Calculated properties

Calculations on substitutional Cl on the C site at the Si core of the basal 90° Shockley partial dislocation in CSi in P6$_3$mc, No. 186 (4H polytype, Burgers vector 1/3⟨1-100⟩, line along ⟨11-20⟩, glide plane (0001), core structure: glide set, with the single-period reconstruction, one defect per 12.3 Å of line) with HSE06 on r2SCAN geometries (remark: not checked against measurements; an electronic state is unsure) yield a 0/-1 charge-state transition energy in the bulk crystal, away from the dislocation, referenced to the bulk valence band edge of 2.86 eV.